HgCu₂SiS₂Te₂ (Fmm2); AM05; formation energy: -0.2 eV/atom